DFT results

1. Te solute atom at the [001] symmetric tilt Σ5 (310) grain boundary in face-centred cubic Cu, most compressed Cu substitutional site, solute coverage 1/0.81 nm⁻²: r2SCAN (remark: this method missed its lab check) segregation energy from a substitutional site in bulk Cu (negative if bound) -0.75 eV
2. Si at the coincidence interface of Cu(111) with Si-terminated 3C-SiC(111), one solute atom per 0.72 nm², matched at 13:9 surface cells, rotated by 13.9°, SiC strained by -1.4% and -1.4%: PBEsol (remark: not checked against measurements; an idealized interface, with no sites tried inside the SiC) segregation energy from a substitutional site in bulk Cu (negative if bound) (most stable site) -0.25 eV